Computed values

- ordered Cs<sub>2</sub>Ba<sub>0.5</sub>Ca<sub>0.5</sub>H<sub>4</sub> (Cmmm): DFT-r2SCAN formation energy -0.40 eV per atom
- BiSbO<sub>3</sub> (Pna2<sub>1</sub>): DFT-r2SCAN bulk modulus K 26 GPa
- Ti<sub>3</sub>La<sub>2</sub>Cs<sub>2</sub>O<sub>10</sub> (I4/mmm): DFT-r2SCAN magnetic moment per atom 0.00 Bohr magnetons per atom
- Al<sub>5</sub>Mg<sub>3</sub>BiTe<sub>9</sub> (P1), bromine dopant on a tellurium site (Br<sub>Te</sub>): the study of a defect in HSE06 (with r2SCAN+rVV10's lattice and size correction) Br donor level below the conduction band minimum (HSE06) 0.37 eV, defect acceptor charge transition level (CTL) relative to E<sub>V</sub> from the HSE06 hybrid functional 1.65 eV, HSE06-calculated depth ΔE of the deepest defect level from the closer of E<sub>c</sub> and E<sub>v</sub> 0.37 eV
- ordered Ga<sub>0.5</sub>Al<sub>0.5</sub>S (C2/c): r2SCAN+rVV10 shear modulus 8 GPa, elastic modulus (E) 21 GPa
- InRh<sub>2</sub>Sc (Fm-3m): DFT-r2SCAN magnetic moment per atom 0.00 Bohr magnetons per atom
- (104)-oriented Au<sub>5</sub>Cu<sub>2</sub>Ni surface (P4/mmm): DFT-r2SCAN vacuum work function 5.00 eV
- Co3AsO8 (C2/m): r2SCAN+U volume per atom 10.3 A^3/atom
- rankinite (Ca<sub>3</sub>Si<sub>2</sub>O<sub>7</sub>): DFT-HSE06 theoretical E<sub>g</sub>^dir 6.17 eV
- (210)-oriented B2 AlRu surface: DFT-r2SCAN γ<sub>surf</sub> 2.69 J/m2
- Lu3ScAl8 (R3m): DFT-r2SCAN average energy of a set of vacancies 1.80 eV
- V2Fe3Co4Pd9 (P4/mmm), (109) surface: DFT-r2SCAN γ<sub>surf</sub> 2.02 J/m2
- Th<sub>2</sub>BaS<sub>4</sub> (Cmcm): DFT-r2SCAN volume per atom 27.8 A^3/atom
- Fe<sub>3</sub>Mn<sub>5</sub>As<sub>4</sub> (P-42m): DFT-r2SCAN bulk modulus K 96 GPa
- ZnGe2I6 (P-3m1), Ga on Ge's site: derived from HSE06, and from the study of a defect (r2SCAN+rVV10, against HSE06's band edges) depth of the dopant acceptor level from the nearest band edge 1.03 eV
- MgCr3N4 (Cmmm): DFT-r2SCAN formation energy -0.86 eV per atom
- Pd6InBi11 (Cm): DFT-r2SCAN formation energy -0.20 eV per atom
- Mo<sub>3</sub>V<sub>2</sub>O<sub>12</sub> (P2<sub>1</sub>/c): r2SCAN+rVV10 maximum magnetic moment on an individual atom 1.38 Bohr magnetons, J<sub>s</sub> 0.00 T, energy of the lowest non-ferromagnetic order relative to the ferromagnetic state -2 meV per magnetic atom
- Ti(SO4)(SeO3) (P-3): r2SCAN+rVV10 formation energy -1.79 eV per atom
- Cu<sub>4</sub>LaCsAs<sub>4</sub> (P4/mmm): DFT-r2SCAN volume per atom 21.2 A^3/atom
- Y3Sc7O14 (Amm2), (502) surface: DFT-r2SCAN γ<sub>surf</sub> 1.37 J/m2
- Hf<sub>2</sub>ThO<sub>6</sub> (P2<sub>1</sub>/c): DFT-HSE06 magnetic moment per atom 0.00 Bohr magnetons per atom
- ReIn7Ga24P32 (P-43m): r2SCANh theoretical VBM–CBM gap 1.42 eV
- Ni<sub>2</sub>Zr<sub>2</sub>Hf (P4/mbm): DFT-r2SCAN magnetic moment per atom 0.00 Bohr magnetons per atom